We ran r²SCAN+SOC on orthorhombic AlCu₂Ru (space group Pmmm) and found that its N(E) within ~0.2 eV of E_F is 0.328 states/eV per atom and its Fermi-surface average of v_F is 5.296 10⁵ m/s.
We ran PBEsol on monoclinic Ti₂HfSc₃P₆ (space group C2/m) (remark: without LO-TO splitting) and found that its ω_max(Γ) is 378 cm^-1.
When orthorhombic Al₂B₃P₅ (space group Imm2) is calculated with r2SCAN, the shear modulus (VRH average) is 95.79 GPa, the Hill-averaged Young's modulus is 228.4 GPa, the Hill-averaged Poisson ratio is 0.192, the Vickers hardness (empirical model) is 14.46 GPa and the polycrystalline longitudinal elastic wave velocity v_l is 9.633 km s⁻¹.
When orthorhombic Nb₂CSi (space group Pmm2) is calculated with LDA, the volume is 13.9 Å³/atom.